| formula | symmetry | theory | volume [Å³ per atom] |
|---|---|---|---|
| Ti5Cr | Cmmm | DFT-r2SCAN | 16 |